Computed values

Compound; Symmetry; Method; Formation energy per atom [eV atom⁻¹]
Cs2RbCl3F12; C2/m; HSE06; -1.38